Calculated properties

Calculations on one Ar atom on free-standing monolayer 1H-WSe2 with one Se vacancy in the upper face (at the transition state for passing through) with r2SCAN+rVV10 (remark: bonds of the sheet break open; new bonds form within the sheet) yield a height h relative to the sheet's mid-plane (positive above) of -1.11 angstrom, a distance to the defect center projected onto the sheet plane of 1.35 angstrom, a net atomic charge of Ar from Bader analysis of -0.08 e, a d_min(guest Ar–sheet W) of 2.47 angstrom, an in-plane dilation Δr of the opening, as the mean displacement of the closest atoms away from the guest of 1.62 angstrom and a maximum displacement d_max of any atom in the sheet of 1.64 angstrom. With r2SCAN+rVV10, we obtain for a single He atom on free-standing single-layer 1H-MoSe2 with a monovacancy in the upper Se plane (physisorbed at its equilibrium site on the upper side) a height h relative to the sheet's mid-plane (positive above) of 4.05 angstrom, a distance to the defect center projected onto the sheet plane of 0.02 angstrom, a net atomic charge of He from Bader analysis of -0.01 e, a d_min(guest He–sheet Se) of 3.93 angstrom, a maximum displacement d_max of any atom in the sheet of 0.00 angstrom and a total magnetic moment μ_tot (spin contribution) of 0.00 Bohr magnetons. Calculations on one sulfur atom on free-standing monolayer hexagonal BN with a Stone–Wales defect (at the permeation transition state, relaxed defect with two inequivalent sides, one labeled upper) with r2SCAN+rVV10 (remark: bonds of the sheet break open; new bonds form within the sheet; leaves out a step that changes one of the sheet's bonds; the atom heals the defect) yield a height h relative to the sheet's mid-plane (positive above) of -0.06 angstrom, a net atomic charge of S from Bader analysis of -1.44 e, a local moment of S in the PAW sphere of 0.00 Bohr magnetons, a d_min(guest S–sheet B) of 1.72 angstrom, a maximum displacement d_max of any atom in the sheet of 1.92 angstrom and a deformation energy E_def of the sheet of 4.81 eV.